low-cristobalite SiO2(101) carrying 4.9 single (Q³) SiOH groups per 100 Å², reaction O-Al(iBu)2* + H2O → O-Al(iBu)(OH)* + isobutane (co-reactant's ligand exchange; following O-H* + Al(iBu)3 → O-Al(iBu)2* + isobutane; the grafted Al is bonded to one O and one OH of the surface), lateral cell size 1.63 nm² by rev-vdW-DF2//r²SCAN+rVV10 (remark: r2SCAN+rVV10 missed its lab check on barriers) => barrier height ΔE‡ referenced to the adsorbed reactant state 0.56 eV, ETS relative to the separated reactants -0.28 eV, reverse energy barrier from the product state before desorption 1.08 eV
amorphous In-Zn-O with In:Zn = 1:2, Zn atom (bonded to 4 O; 3.73 Å from the defect) at an O vacancy (charge +2; the missing O was bonded to 2 In and 2 Zn; nearest metals Zn at 2.2 Å, In at 2.5 Å, Zn at 2.6 Å, In at 2.6 Å and Zn at 3.3 Å) by r2SCAN (remark: such values missed their lab check; a learned potential made the glass) => ⁶⁷Zn C_Q 12.2 MHz, asymmetry parameter of the nuclear quadrupole interaction 0.27
bixbyite In2O3 (Ia-3, cubic), N on the O site neighboring N on the O site, charge +2, C2 symmetry, atom: one of the defect's two N, with 1 N and 3 In as neighbours by r2SCAN => Einstein wavenumber ν̃_E in the stiffest direction with the remaining atoms held fixed 972 1/cm, middle principal Einstein frequency of the atom with the rest of the lattice held fixed 380 1/cm, ν̃_E (softest axis, all other atoms fixed) 291 1/cm
hexagonal BN, Be on the B site neighboring a N antisite on the B site, at the measured lattice, charge +1, Cs symmetry, atom: the defect's N, with 3 N as neighbours by r2SCAN => Einstein wavenumber ν̃_E in the stiffest direction with the remaining atoms held fixed 1172 1/cm, middle principal Einstein frequency of the atom with the rest of the lattice held fixed 1058 1/cm, ν̃_E (softest axis, all other atoms fixed) 612 1/cm